Relaxed structures from a DFT study of the reaction O-H* + O-Ti(OH)3* → (O)2Ti(OH)2* + H2O (condensation; following O-H* + TiCl4 → O-TiCl3* + HCl and then O-TiCl3* + H2O → O-TiCl2(OH)* + HCl and then O-TiCl2(OH)* + H2O → O-TiCl(OH)2* + HCl and then O-TiCl(OH)2* + H2O → O-Ti(OH)3* + HCl; the grafted Ti is bonded to one O and two OH of the surface) on hydroxylated α-Al2O3(0001), with 15.3 bridging OH per nm²

They can include metastable forms, forms that only their symmetry keeps from distorting, and reference structures, such as a clean host or a free molecule. Many lattices were held, and may come from another functional. Learned potentials proposed many of the starting structures, and made any amorphous part.

A slab (49 Al, 2 Cl, 21 H, 85 O and 1 Ti atoms), relaxed in r2SCAN+rVV10 with the first 35 atoms held:
158
Lattice="12.5758 0 0 -6.2879 10.891 0 0 0 22.5" pbc="T T F"
Al 0.001 0 6
Al 8.085 1.556 6
Al 3.594 3.112 6
Al -0.897 4.668 6
Al 7.187 6.224 6
Al 2.696 7.78 6
Al -1.796 9.335 6
O 11.002 0.59 6.137
O 1.299 1.069 6.137
O 3.871 1.453 6.137
O 6.511 2.146 6.137
O 9.383 2.625 6.137
O -0.621 3.009 6.137
O 2.019 3.702 6.137
O 4.892 4.181 6.137
O 7.464 4.565 6.137
O -2.472 5.258 6.137
O 0.401 5.737 6.137
O 2.972 6.121 6.137
O 5.612 6.814 6.137
O -4.091 7.293 6.137
O -1.519 7.677 6.137
O 1.121 8.369 6.137
O 3.994 8.848 6.137
O 6.565 9.233 6.137
O -3.37 9.925 6.137
O -0.498 10.404 6.137
O 2.074 10.789 6.137
Al 5.391 1.038 7.002
Al 0.899 2.594 7.002
Al 8.984 4.149 7.002
Al 4.492 5.705 7.002
Al 0.001 7.261 7.002
Al -4.491 8.817 7.002
Al 3.594 10.373 7.002
Al 2.695 0.516 7.278
Al 10.779 2.073 7.28
Al 6.291 3.63 7.278
Al 1.796 5.188 7.274
Al -2.695 6.744 7.278
Al 5.391 8.299 7.28
Al 0.899 9.856 7.279
O 4.277 0.069 8.279
O 6.789 0.562 8.278
O 9.601 0.933 8.279
O -0.214 1.619 8.282
O 2.296 2.114 8.275
O 5.11 2.49 8.277
O 7.871 3.178 8.281
O 10.382 3.668 8.277
O 0.614 4.041 8.276
O 3.377 4.733 8.277
O 5.888 5.224 8.278
O 8.7 5.597 8.279
O -1.117 6.293 8.272
O 1.397 6.785 8.274
O 4.207 7.154 8.275
O 6.972 7.845 8.278
O -3.094 8.338 8.274
O -0.285 8.714 8.277
O 2.478 9.405 8.279
O 4.991 9.894 8.278
O -4.774 10.266 8.277
Al 3.599 3.107 9.134
Al -0.905 4.668 9.14
Al 2.695 7.785 9.149
Al 8.09 1.556 9.156
Al 7.189 6.223 9.152
Al -1.802 9.337 9.152
Al 6.291 10.882 9.157
Al 5.395 1.036 9.611
Al 0.893 2.577 9.6
Al 8.98 4.15 9.616
Al 4.499 5.71 9.601
Al -0.013 7.28 9.597
Al -4.492 8.813 9.611
Al 3.596 10.374 9.613
O 0.202 5.632 10.426
O 2.965 6.339 10.443
O 8.366 0.13 10.46
O 11.191 0.479 10.473
O 1.117 0.955 10.463
O 3.867 1.676 10.453
O 6.694 2.039 10.47
O 9.205 2.524 10.472
O -0.606 3.228 10.473
O 2.199 3.592 10.451
O 4.689 4.079 10.474
O 7.457 4.788 10.466
O -2.28 5.139 10.466
O 5.802 6.704 10.452
O 8.303 7.181 10.465
O -1.527 7.901 10.456
O 1.305 8.255 10.466
O 3.807 8.736 10.458
O 6.563 9.452 10.463
O -3.18 9.808 10.46
O -0.677 10.295 10.462
Al 1.77 5.203 11.261
Al 2.704 0.499 11.391
Al 10.789 2.069 11.405
Al 6.287 3.632 11.406
Al -2.695 6.732 11.396
Al 5.39 8.291 11.404
Al 0.913 9.866 11.39
Al 12.558 0.005 11.729
Al 8.07 1.587 11.727
Al 3.571 3.11 11.688
Al -0.883 4.662 11.713
Al 7.157 6.242 11.716
Al 2.689 7.805 11.73
Al -1.795 9.339 11.72
O -1.279 6.218 12.522
O 4.216 7.31 12.527
O 6.939 0.455 12.601
O 9.612 1.115 12.576
O -0.392 1.54 12.633
O 2.429 2.006 12.564
H 0.385 2.125 12.601
O 5.088 2.678 12.574
O 7.651 3.103 12.628
O -1.996 3.551 12.624
O 0.675 4.338 12.639
O 3.127 4.672 12.617
O 6.004 5.124 12.584
O 8.688 5.768 12.585
O 1.561 6.65 12.617
H 0.653 7.019 12.628
O 6.765 7.762 12.618
O -2.94 8.221 12.602
H 7.513 8.384 12.639
O -0.245 8.877 12.567
O 2.274 9.326 12.61
O 5.13 9.777 12.596
O -4.758 10.427 12.561
O -2.216 10.862 12.617
H 4.823 0.589 12.661
H 8.384 3.741 12.676
H 3.89 5.288 12.694
H 3.04 9.925 12.661
H 7.299 0.182 13.45
H 9.758 1.365 13.49
H 2.722 1.831 13.464
H 5.247 2.879 13.497
H -1.616 3.29 13.468
H 6.281 4.907 13.478
H 8.769 6.059 13.495
H -1.272 6.205 13.489
H 4.304 7.308 13.487
H -2.63 8.041 13.493
H -0.092 9.113 13.484
H 5.426 9.481 13.461
H -4.567 10.628 13.478
Ti 1.631 4.927 14.1
H 1.066 2.689 14.808
O 1.739 3.355 15
Cl -0.116 5.886 15.295
Cl 3.339 6.03 15.258

A slab (49 Al, 1 Cl, 22 H, 86 O and 1 Ti atoms), relaxed in r2SCAN+rVV10 with the first 35 atoms held:
159
Lattice="12.5758 0 0 -6.2879 10.891 0 0 0 22.5" pbc="T T F"
Al 0.001 0 6
Al 8.085 1.556 6
Al 3.594 3.112 6
Al -0.897 4.668 6
Al 7.187 6.224 6
Al 2.696 7.78 6
Al -1.796 9.335 6
O 11.002 0.59 6.137
O 1.299 1.069 6.137
O 3.871 1.453 6.137
O 6.511 2.146 6.137
O 9.383 2.625 6.137
O -0.621 3.009 6.137
O 2.019 3.702 6.137
O 4.892 4.181 6.137
O 7.464 4.565 6.137
O -2.472 5.258 6.137
O 0.401 5.737 6.137
O 2.972 6.121 6.137
O 5.612 6.814 6.137
O -4.091 7.293 6.137
O -1.519 7.677 6.137
O 1.121 8.369 6.137
O 3.994 8.848 6.137
O 6.565 9.233 6.137
O -3.37 9.925 6.137
O -0.498 10.404 6.137
O 2.074 10.788 6.137
Al 5.39 1.038 7.002
Al 0.899 2.594 7.002
Al 8.984 4.149 7.002
Al 4.492 5.705 7.002
Al 0.001 7.261 7.002
Al -4.49 8.817 7.002
Al 3.594 10.373 7.002
Al 2.695 0.517 7.279
Al 10.78 2.073 7.28
Al 6.291 3.631 7.279
Al 1.796 5.187 7.275
Al -2.695 6.743 7.278
Al 5.392 8.299 7.281
Al 0.899 9.856 7.279
O 4.276 0.069 8.28
O 6.789 0.561 8.279
O 9.6 0.932 8.279
O -0.214 1.619 8.28
O 2.296 2.113 8.272
O 5.109 2.49 8.279
O 7.871 3.178 8.282
O 10.381 3.668 8.276
O 0.614 4.042 8.273
O 3.379 4.735 8.277
O 5.89 5.225 8.279
O 8.701 5.598 8.279
O -1.118 6.293 8.271
O 1.398 6.786 8.275
O 4.208 7.155 8.279
O 6.972 7.844 8.28
O -3.094 8.338 8.276
O -0.285 8.714 8.278
O 2.479 9.404 8.281
O 4.991 9.892 8.28
O -4.774 10.264 8.276
Al 3.596 3.108 9.136
Al -0.904 4.668 9.14
Al 2.695 7.785 9.149
Al 8.089 1.556 9.155
Al 7.192 6.222 9.151
Al -1.802 9.339 9.154
Al -6.284 10.884 9.155
Al 5.39 1.038 9.613
Al 0.895 2.576 9.602
Al 8.984 4.15 9.615
Al 4.497 5.708 9.602
Al -0.014 7.28 9.595
Al -4.49 8.815 9.613
Al 3.595 10.374 9.613
O 2.208 3.598 10.436
O 0.2 5.635 10.42
O 8.366 0.126 10.465
O 11.188 0.475 10.469
O 1.115 0.95 10.458
O 3.864 1.677 10.458
O 6.696 2.038 10.471
O 9.205 2.522 10.472
O -0.609 3.228 10.464
O 4.695 4.081 10.475
O 7.462 4.788 10.466
O -2.28 5.14 10.466
O 2.965 6.341 10.452
O 5.8 6.7 10.459
O 8.304 7.182 10.469
O -1.524 7.9 10.461
O 1.304 8.259 10.468
O 3.804 8.734 10.466
O 6.564 9.449 10.464
O -3.182 9.81 10.466
O -0.678 10.298 10.463
Al 1.763 5.192 11.266
Al 2.698 0.506 11.412
Al 10.791 2.07 11.408
Al 6.289 3.632 11.4
Al -2.687 6.73 11.398
Al 5.391 8.29 11.393
Al 0.909 9.866 11.391
Al 12.556 0.009 11.723
Al 8.073 1.587 11.726
Al 3.572 3.113 11.692
Al -0.873 4.657 11.712
Al 7.164 6.241 11.716
Al 2.677 7.794 11.727
Al -1.801 9.344 11.719
O 2.42 2.02 12.545
O -1.264 6.218 12.538
O 4.21 7.288 12.539
O 6.946 0.453 12.607
O 9.609 1.111 12.578
O -0.412 1.53 12.624
O 5.096 2.676 12.567
O 7.659 3.105 12.63
O -1.994 3.554 12.624
O 0.687 4.318 12.606
O 3.141 4.68 12.614
O 6.024 5.119 12.602
O 8.695 5.771 12.591
O 1.533 6.648 12.611
H 0.613 6.986 12.6
O 6.758 7.758 12.625
O -2.936 8.217 12.605
O -0.25 8.887 12.571
O 2.278 9.313 12.63
O 5.129 9.768 12.595
O -4.77 10.431 12.578
O -2.22 10.859 12.623
H 4.802 0.604 12.672
H 0.351 2.132 12.654
H 8.403 3.732 12.668
H 3.888 5.314 12.68
H 7.501 8.387 12.652
H 3.043 9.916 12.661
H 7.332 0.183 13.445
H 6.385 4.845 13.45
H 5.475 9.494 13.449
H 9.775 1.383 13.482
H 2.514 1.99 13.505
H 5.237 2.875 13.493
H -1.608 3.325 13.477
H -1.331 6.102 13.497
H 8.773 6.077 13.497
H 4.391 7.368 13.477
H -2.605 8.032 13.486
H -0.119 9.172 13.477
H -4.597 10.701 13.481
Ti 1.645 4.884 14.107
H 2.522 7.04 14.831
O 2.164 3.337 14.964
O 2.693 6.109 15.013
Cl -0.323 5.37 15.324
H 2.516 3.447 15.854

A slab (49 Al, 1 Cl, 22 H, 86 O and 1 Ti atoms), relaxed in r2SCAN+rVV10 with the first 35 atoms held:
159
Lattice="12.5758 0 0 -6.2879 10.891 0 0 0 22.5" pbc="T T F"
Al 0.001 0 6
Al 8.085 1.556 6
Al 3.594 3.112 6
Al -0.897 4.668 6
Al 7.187 6.224 6
Al 2.696 7.78 6
Al -1.796 9.335 6
O 11.002 0.59 6.137
O 1.299 1.069 6.137
O 3.871 1.453 6.137
O 6.511 2.146 6.137
O 9.383 2.625 6.137
O -0.621 3.009 6.137
O 2.019 3.702 6.137
O 4.892 4.181 6.137
O 7.464 4.565 6.137
O -2.472 5.258 6.137
O 0.401 5.737 6.137
O 2.972 6.121 6.137
O 5.612 6.814 6.137
O -4.091 7.293 6.137
O -1.519 7.677 6.137
O 1.121 8.369 6.137
O 3.994 8.848 6.137
O 6.565 9.233 6.137
O -3.37 9.925 6.137
O -0.498 10.404 6.137
O 2.074 10.788 6.137
Al 5.39 1.038 7.002
Al 0.899 2.594 7.002
Al 8.984 4.149 7.002
Al 4.492 5.705 7.002
Al 0.001 7.261 7.002
Al -4.49 8.817 7.002
Al 3.594 10.373 7.002
Al 2.694 0.516 7.279
Al 10.78 2.073 7.28
Al 6.291 3.631 7.279
Al 1.796 5.188 7.274
Al -2.695 6.744 7.278
Al 5.392 8.299 7.281
Al 0.899 9.856 7.279
O 4.276 0.069 8.28
O 6.789 0.561 8.278
O 9.601 0.933 8.278
O -0.214 1.619 8.281
O 2.296 2.112 8.272
O 5.11 2.489 8.278
O 7.871 3.179 8.282
O 10.382 3.669 8.278
O 0.614 4.042 8.274
O 3.379 4.734 8.274
O 5.89 5.225 8.28
O 8.702 5.598 8.28
O -1.119 6.293 8.271
O 1.397 6.786 8.273
O 4.209 7.154 8.277
O 6.972 7.844 8.281
O -3.094 8.338 8.276
O -0.287 8.714 8.277
O 2.479 9.405 8.279
O 4.991 9.893 8.28
O -4.774 10.263 8.278
Al 3.597 3.108 9.133
Al -0.904 4.669 9.141
Al 2.695 7.784 9.148
Al 8.09 1.556 9.155
Al 7.191 6.223 9.153
Al -1.804 9.338 9.154
Al 6.292 10.882 9.159
Al 5.392 1.037 9.612
Al 0.896 2.573 9.601
Al 8.985 4.151 9.616
Al 4.498 5.709 9.602
Al -0.014 7.282 9.593
Al -4.494 8.815 9.616
Al 3.597 10.373 9.614
O 2.209 3.596 10.432
O 0.198 5.638 10.42
O 2.961 6.337 10.442
O 8.367 0.13 10.46
O 11.19 0.477 10.471
O 1.116 0.95 10.461
O 3.864 1.674 10.457
O 6.697 2.039 10.469
O 9.207 2.525 10.474
O -0.604 3.229 10.468
O 4.695 4.079 10.472
O 7.462 4.789 10.468
O -2.278 5.138 10.473
O 5.798 6.701 10.464
O 8.304 7.182 10.469
O -1.524 7.898 10.462
O 1.303 8.258 10.462
O 3.805 8.732 10.463
O 6.562 9.448 10.47
O -3.182 9.808 10.467
O -0.679 10.297 10.461
Al 1.766 5.193 11.25
Al 2.699 0.503 11.412
Al 10.793 2.071 11.406
Al 6.29 3.632 11.399
Al -2.688 6.73 11.398
Al 5.383 8.286 11.416
Al 0.911 9.868 11.386
Al 12.556 0.005 11.729
Al 8.073 1.588 11.726
Al 3.574 3.108 11.685
Al -0.862 4.658 11.717
Al 7.161 6.243 11.716
Al 2.677 7.802 11.726
Al -1.798 9.343 11.72
O 2.42 2.023 12.547
O -1.264 6.216 12.55
O 4.197 7.3 12.542
O 6.944 0.456 12.605
O 9.611 1.117 12.577
O -0.404 1.533 12.627
H 0.365 2.13 12.643
O 5.097 2.674 12.562
O 7.658 3.106 12.63
O -1.98 3.555 12.634
O 0.704 4.338 12.609
O 3.153 4.675 12.608
O 6.02 5.119 12.6
O 8.693 5.773 12.596
O 1.541 6.651 12.605
H 0.621 6.992 12.604
O 6.763 7.758 12.628
O -2.933 8.216 12.608
H 7.504 8.39 12.647
O -0.246 8.883 12.565
O 2.273 9.327 12.609
O 5.126 9.773 12.599
O -4.766 10.43 12.577
O -2.219 10.859 12.623
H 4.807 0.599 12.671
H 8.4 3.735 12.672
H 3.91 5.301 12.675
H 3.042 9.922 12.653
H 7.33 0.17 13.437
H 9.768 1.382 13.484
H 2.515 1.996 13.506
H 5.245 2.854 13.491
H -1.573 3.287 13.464
H 6.376 4.847 13.45
H -1.353 6.103 13.504
H 8.753 6.111 13.492
H 4.207 7.304 13.506
H -2.591 8.036 13.487
H -0.089 9.138 13.476
H 5.429 9.481 13.462
H -4.585 10.684 13.483
Ti 1.69 4.967 14.08
O 2.907 6.188 14.85
O 2.152 3.433 15.006
Cl -0.181 5.488 15.388
H 3.266 5.839 15.674
H 1.712 3.224 15.836

A slab (49 Al, 1 Cl, 22 H, 86 O and 1 Ti atoms), relaxed in r2SCAN+rVV10 with the first 35 atoms held:
159
Lattice="12.5758 0 0 -6.2879 10.891 0 0 0 22.5" pbc="T T F"
Al 0.001 0 6
Al 8.085 1.556 6
Al 3.594 3.112 6
Al -0.897 4.668 6
Al 7.187 6.224 6
Al 2.696 7.78 6
Al -1.796 9.335 6
O 11.002 0.59 6.137
O 1.299 1.069 6.137
O 3.871 1.453 6.137
O 6.511 2.146 6.137
O 9.383 2.625 6.137
O -0.621 3.009 6.137
O 2.019 3.702 6.137
O 4.892 4.181 6.137
O 7.464 4.565 6.137
O -2.472 5.258 6.137
O 0.401 5.737 6.137
O 2.972 6.121 6.137
O 5.612 6.814 6.137
O -4.091 7.293 6.137
O -1.519 7.677 6.137
O 1.121 8.369 6.137
O 3.994 8.848 6.137
O 6.565 9.233 6.137
O -3.37 9.925 6.137
O -0.498 10.404 6.137
O 2.074 10.788 6.137
Al 5.39 1.038 7.002
Al 0.899 2.594 7.002
Al 8.984 4.149 7.002
Al 4.492 5.705 7.002
Al 0.001 7.261 7.002
Al -4.49 8.817 7.002
Al 3.594 10.373 7.002
Al 2.695 0.517 7.28
Al 10.78 2.073 7.279
Al 6.291 3.631 7.279
Al 1.797 5.187 7.274
Al -2.695 6.744 7.279
Al 5.392 8.299 7.28
Al 0.898 9.857 7.279
O 4.276 0.07 8.281
O 6.787 0.562 8.278
O 9.6 0.933 8.277
O -0.214 1.619 8.28
O 2.296 2.113 8.273
O 5.108 2.489 8.279
O 7.87 3.179 8.282
O 10.381 3.669 8.278
O 0.613 4.042 8.272
O 3.38 4.734 8.274
O 5.891 5.225 8.279
O 8.702 5.598 8.281
O -1.118 6.293 8.274
O 1.397 6.785 8.274
O 4.209 7.155 8.274
O 6.974 7.844 8.279
O -3.093 8.338 8.277
O -0.287 8.713 8.279
O 2.478 9.404 8.279
O 4.991 9.893 8.278
O -4.773 10.264 8.277
Al 3.596 3.108 9.138
Al -0.902 4.667 9.137
Al 2.697 7.784 9.145
Al 8.088 1.556 9.154
Al 7.193 6.224 9.154
Al -1.803 9.339 9.155
Al -6.284 10.882 9.156
Al 5.388 1.039 9.615
Al 0.895 2.572 9.601
Al 8.981 4.151 9.616
Al 4.503 5.709 9.599
Al -0.015 7.279 9.596
Al -4.49 8.815 9.616
Al 3.595 10.373 9.611
O 2.204 3.6 10.433
O 0.201 5.631 10.424
O 2.968 6.343 10.437
O 8.364 0.128 10.459
O 11.189 0.474 10.466
O 1.115 0.95 10.46
O 3.862 1.678 10.464
O 6.694 2.039 10.471
O 9.203 2.524 10.471
O -0.611 3.227 10.464
O 4.693 4.081 10.473
O 7.461 4.789 10.467
O -2.28 5.142 10.475
O 5.802 6.703 10.456
O 8.306 7.182 10.471
O -1.523 7.898 10.466
O 1.303 8.254 10.466
O 3.806 8.734 10.459
O 6.564 9.449 10.467
O -3.182 9.811 10.47
O -0.678 10.297 10.463
Al 1.777 5.198 11.24
Al 2.698 0.508 11.421
Al 10.787 2.063 11.398
Al 6.288 3.634 11.405
Al -2.689 6.734 11.411
Al 5.389 8.288 11.405
Al 0.912 9.865 11.385
Al 12.556 0.003 11.725
Al 8.068 1.587 11.725
Al 3.571 3.119 11.698
Al -0.893 4.656 11.705
Al 7.162 6.244 11.718
Al 2.687 7.801 11.723
Al -1.798 9.346 11.721
O 2.415 2.028 12.544
O 4.209 7.299 12.534
O 6.944 0.45 12.607
O 9.607 1.107 12.571
O -0.413 1.528 12.622
H 0.358 2.12 12.641
O 5.095 2.68 12.57
O 7.655 3.103 12.631
O -1.994 3.541 12.627
O 0.67 4.307 12.609
O 3.13 4.692 12.603
O 6.014 5.124 12.589
O 8.692 5.768 12.59
O -1.27 6.2 12.555
O 1.551 6.64 12.602
H 0.646 7.018 12.613
O 6.763 7.761 12.624
O -2.934 8.219 12.609
O -0.247 8.876 12.573
O 2.273 9.32 12.61
O 5.125 9.771 12.593
O -4.769 10.435 12.581
O -2.217 10.859 12.626
H 4.802 0.606 12.678
H 8.395 3.734 12.675
H 3.879 5.324 12.666
H 7.504 8.391 12.65
H 3.041 9.918 12.656
H 7.338 0.172 13.439
H 9.772 1.364 13.479
H 2.428 2.056 13.511
H 5.246 2.871 13.496
H -1.584 3.26 13.452
H 6.318 4.887 13.469
H 8.774 6.068 13.497
H -1.184 6.172 13.519
H 4.287 7.348 13.493
H -2.607 8.035 13.492
H -0.099 9.18 13.471
H 5.431 9.487 13.459
H -4.599 10.705 13.486
Ti 1.556 4.945 14.058
O 1.933 3.357 14.942
O 0.081 5.693 14.924
Cl 3.146 6.186 15.351
H 0.278 6.158 15.744
H 2.384 3.45 15.789

A slab (49 Al, 23 H, 87 O and 1 Ti atoms), relaxed in r2SCAN+rVV10 with the first 35 atoms held:
160
Lattice="12.5758 0 0 -6.2879 10.891 0 0 0 22.5" pbc="T T F"
Al 0.001 0 6
Al 8.085 1.556 6
Al 3.594 3.112 6
Al -0.897 4.668 6
Al 7.187 6.224 6
Al 2.696 7.78 6
Al -1.796 9.335 6
O 11.002 0.59 6.137
O 1.299 1.069 6.137
O 3.871 1.453 6.137
O 6.511 2.146 6.137
O 9.383 2.625 6.137
O -0.621 3.009 6.137
O 2.019 3.702 6.137
O 4.892 4.181 6.137
O 7.464 4.565 6.137
O -2.472 5.258 6.137
O 0.401 5.737 6.137
O 2.972 6.121 6.137
O 5.612 6.814 6.137
O -4.091 7.293 6.137
O -1.519 7.677 6.137
O 1.121 8.369 6.137
O 3.994 8.848 6.137
O 6.565 9.233 6.137
O -3.37 9.925 6.137
O -0.498 10.404 6.137
O 2.074 10.788 6.137
Al 5.39 1.038 7.002
Al 0.899 2.594 7.002
Al 8.984 4.149 7.002
Al 4.492 5.705 7.002
Al 0.001 7.261 7.002
Al -4.49 8.817 7.002
Al 3.594 10.373 7.002
Al 2.695 0.517 7.279
Al 10.78 2.073 7.279
Al 6.291 3.631 7.279
Al 1.796 5.187 7.275
Al -2.695 6.744 7.278
Al 5.392 8.298 7.28
Al 0.898 9.856 7.279
O 4.276 0.069 8.281
O 6.788 0.561 8.279
O 9.6 0.932 8.278
O -0.214 1.618 8.279
O 2.296 2.112 8.272
O 5.108 2.489 8.28
O 7.87 3.179 8.282
O 10.381 3.669 8.276
O 0.614 4.042 8.27
O 3.38 4.735 8.276
O 5.89 5.225 8.279
O 8.702 5.598 8.279
O -1.119 6.294 8.27
O 1.398 6.787 8.273
O 4.209 7.155 8.278
O 6.973 7.844 8.28
O -3.093 8.338 8.278
O -0.286 8.714 8.279
O 2.479 9.404 8.281
O 4.991 9.892 8.279
O -4.773 10.263 8.277
Al 3.594 3.108 9.14
Al -0.901 4.668 9.139
Al 2.695 7.783 9.147
Al 8.088 1.556 9.154
Al 7.192 6.222 9.152
Al -1.802 9.339 9.154
Al -6.283 10.883 9.155
Al 5.388 1.039 9.614
Al 0.895 2.576 9.602
Al 8.985 4.151 9.615
Al 4.497 5.707 9.602
Al -0.014 7.277 9.596
Al -4.488 8.814 9.614
Al 3.595 10.373 9.611
O 2.208 3.597 10.431
O 0.202 5.634 10.414
O 2.964 6.342 10.45
O 8.366 0.125 10.464
O 11.188 0.474 10.467
O 1.116 0.95 10.459
O 3.864 1.678 10.464
O 6.695 2.037 10.471
O 9.203 2.522 10.47
O -0.614 3.226 10.457
O 4.695 4.082 10.474
O 7.462 4.788 10.466
O -2.28 5.142 10.471
O 5.801 6.701 10.459
O 8.305 7.183 10.472
O -1.522 7.899 10.466
O 1.303 8.259 10.467
O 3.804 8.734 10.465
O 6.565 9.449 10.465
O -3.182 9.81 10.47
O -0.678 10.298 10.463
Al 1.764 5.186 11.269
Al 2.699 0.51 11.419
Al 10.789 2.068 11.399
Al 6.288 3.632 11.399
Al -2.684 6.729 11.41
Al 5.392 8.291 11.39
Al 0.909 9.864 11.386
Al 12.557 0.01 11.722
Al 8.071 1.586 11.724
Al 3.568 3.123 11.701
Al -0.879 4.657 11.708
Al 7.164 6.242 11.716
Al 2.679 7.792 11.723
Al -1.802 9.345 11.718
O 2.419 2.023 12.55
O 4.212 7.291 12.539
O 6.951 0.449 12.611
O 9.608 1.107 12.575
O -0.412 1.532 12.621
H 0.349 2.137 12.643
O 5.098 2.676 12.567
O 7.659 3.103 12.63
O -1.999 3.546 12.621
O 0.675 4.31 12.586
O 3.13 4.684 12.615
O 6.026 5.119 12.603
O 8.692 5.769 12.593
O -1.269 6.205 12.555
O 1.532 6.65 12.606
H 0.617 7.002 12.594
O 6.757 7.759 12.627
O -2.932 8.216 12.613
O -0.252 8.887 12.578
O 2.279 9.311 12.629
O 5.129 9.769 12.595
O -4.771 10.433 12.58
O -2.218 10.858 12.626
H 4.799 0.609 12.674
H 8.405 3.729 12.667
H 3.876 5.316 12.677
H 7.5 8.388 12.655
H 3.045 9.913 12.657
H 7.357 0.174 13.438
H 6.398 4.84 13.445
H 5.476 9.49 13.446
H 9.775 1.389 13.475
H 2.467 2.036 13.515
H 5.243 2.878 13.491
H -1.589 3.295 13.456
H -1.192 6.099 13.519
H 8.779 6.085 13.493
H 4.405 7.367 13.475
H -2.562 8.01 13.475
H -0.127 9.222 13.468
H -4.598 10.713 13.481
Ti 1.552 4.931 14.113
H 2.553 7.058 14.804
O -0.1 5.466 14.889
O 2.051 3.369 14.995
O 2.62 6.134 15.07
H 0.016 5.903 15.739
H 2.51 3.485 15.834

A slab (49 Al, 23 H, 87 O and 1 Ti atoms), relaxed in r2SCAN+rVV10 with the first 35 atoms held:
160
Lattice="12.5758 0 0 -6.2879 10.891 0 0 0 22.5" pbc="T T F"
Al 0.001 0 6
Al 8.085 1.556 6
Al 3.594 3.112 6
Al -0.897 4.668 6
Al 7.187 6.224 6
Al 2.696 7.78 6
Al -1.796 9.335 6
O 11.002 0.59 6.137
O 1.299 1.069 6.137
O 3.871 1.453 6.137
O 6.511 2.146 6.137
O 9.383 2.625 6.137
O -0.621 3.009 6.137
O 2.019 3.702 6.137
O 4.892 4.181 6.137
O 7.464 4.565 6.137
O -2.472 5.258 6.137
O 0.401 5.737 6.137
O 2.972 6.121 6.137
O 5.612 6.814 6.137
O -4.091 7.293 6.137
O -1.519 7.677 6.137
O 1.121 8.369 6.137
O 3.994 8.848 6.137
O 6.565 9.233 6.137
O -3.37 9.925 6.137
O -0.498 10.404 6.137
O 2.074 10.788 6.137
Al 5.39 1.038 7.002
Al 0.899 2.594 7.002
Al 8.984 4.149 7.002
Al 4.492 5.705 7.002
Al 0.001 7.261 7.002
Al -4.49 8.817 7.002
Al 3.594 10.373 7.002
Al 2.695 0.517 7.279
Al 10.78 2.074 7.279
Al 6.29 3.631 7.28
Al 1.796 5.187 7.274
Al -2.695 6.743 7.278
Al 5.392 8.298 7.281
Al 0.898 9.856 7.279
O 4.276 0.069 8.281
O 6.788 0.561 8.279
O 9.599 0.932 8.279
O -0.214 1.618 8.279
O 2.297 2.112 8.272
O 5.108 2.489 8.28
O 7.87 3.179 8.282
O 10.38 3.669 8.276
O 0.614 4.042 8.27
O 3.38 4.735 8.276
O 5.89 5.225 8.279
O 8.702 5.598 8.279
O -1.119 6.294 8.27
O 1.398 6.787 8.273
O 4.209 7.155 8.278
O 6.973 7.844 8.28
O -3.093 8.338 8.278
O -0.286 8.714 8.279
O 2.479 9.404 8.281
O 4.991 9.892 8.279
O -4.773 10.263 8.277
Al 3.594 3.108 9.14
Al -0.902 4.668 9.139
Al 2.695 7.783 9.147
Al 8.088 1.556 9.154
Al 7.192 6.222 9.152
Al -1.802 9.339 9.154
Al -6.283 10.883 9.154
Al 5.387 1.039 9.614
Al 0.896 2.576 9.602
Al 8.985 4.151 9.615
Al 4.497 5.707 9.602
Al -0.015 7.277 9.596
Al -4.488 8.814 9.615
Al 3.595 10.373 9.611
O 2.208 3.598 10.43
O 0.202 5.634 10.414
O 8.366 0.125 10.464
O 11.188 0.474 10.467
O 1.115 0.95 10.459
O 3.863 1.678 10.464
O 6.695 2.037 10.471
O 9.202 2.522 10.47
O -0.614 3.226 10.457
O 4.695 4.082 10.475
O 7.462 4.788 10.467
O -2.28 5.142 10.471
O 2.965 6.342 10.451
O 5.801 6.701 10.459
O 8.305 7.182 10.472
O -1.522 7.899 10.466
O 1.303 8.259 10.468
O 3.804 8.734 10.466
O 6.565 9.449 10.465
O -3.182 9.811 10.47
O -0.678 10.299 10.464
Al 1.764 5.186 11.268
Al 2.698 0.51 11.42
Al 10.789 2.068 11.399
Al 6.288 3.632 11.399
Al -2.685 6.728 11.41
Al 5.392 8.291 11.389
Al 0.909 9.864 11.386
Al 12.556 0.01 11.722
Al 8.071 1.586 11.724
Al 3.569 3.123 11.701
Al -0.879 4.657 11.708
Al 7.164 6.242 11.716
Al 2.68 7.792 11.723
Al -1.802 9.344 11.718
O 2.42 2.024 12.549
O 4.212 7.29 12.539
O 6.952 0.448 12.612
O 9.608 1.107 12.574
O -0.413 1.533 12.62
H 0.348 2.139 12.641
O 5.098 2.675 12.566
O 7.659 3.103 12.631
O -1.999 3.546 12.621
O 0.675 4.311 12.586
O 3.13 4.684 12.614
O 6.026 5.119 12.603
O 8.692 5.769 12.593
O -1.27 6.204 12.554
O 1.533 6.65 12.607
H 0.619 7.004 12.595
O 6.757 7.759 12.628
O -2.934 8.216 12.611
O -0.252 8.886 12.579
O 2.28 9.311 12.629
O 5.13 9.769 12.596
O -4.772 10.434 12.582
O -2.218 10.858 12.627
H 4.798 0.609 12.675
H 8.405 3.728 12.666
H 3.875 5.317 12.676
H 7.5 8.388 12.655
H 3.046 9.913 12.656
H 7.363 0.17 13.436
H 6.395 4.841 13.446
H 5.482 9.49 13.445
H 9.775 1.389 13.475
H 2.455 2.047 13.515
H 5.244 2.877 13.49
H -1.591 3.295 13.456
H -1.188 6.105 13.518
H 8.781 6.081 13.495
H 4.406 7.373 13.474
H -2.573 8.014 13.477
H -0.127 9.223 13.467
H -4.599 10.718 13.482
Ti 1.552 4.934 14.113
H 2.561 7.055 14.809
O -0.096 5.478 14.889
O 2.049 3.368 14.989
O 2.626 6.131 15.071
H 0.02 5.911 15.741
H 2.538 3.48 15.811
